trigonal ordered MoSe1.5Te0.5 (P-3m1) by r²SCAN (remark: doubtful: it includes the strain energy of another functional's geometry) → total energy with respect to the P3m1 configuration with 6% unlike-atom pairs 1.091 meV atom⁻¹